{"formula": "monoclinic Nb6Mo5Pt", "sg": "C2/m", "case": "neutral Mo-on-Nb antisite (MoNb) (next to 6 Mo, 6 Nb and 2 Pt), 24-atom cell, μi = μi(pure element)", "xc": "PET-OMAD-S (machine-learned potential)", "defect formation energy [eV]": 0.43}
{"formula": "TiAgAl2", "sg": "I-4m2", "case": "neutral Al-on-Ag antisite, 36-atom cell, from the pure elements", "xc": "r2SCAN+SOC", "defect formation energy [eV]": -1.14}
{"formula": "Y2Pt4InGa3", "sg": "P-4m2", "case": "neutral Pt vacancy (site 3 of 3), 30-atom cell, from the pure elements", "xc": "r2SCAN+SOC", "defect formation energy [eV]": 1.89}
{"formula": "hexagonal YCuSi", "sg": "P-6m2", "case": "neutral Si vacancy (VSi), 36-atom cell, μi = μi(pure element)", "xc": "DFT-PBEsol", "remark": "doubtful: it relaxed to a cell whose proportions differ from the given one's by over 8%", "defect formation energy [eV]": 2.66}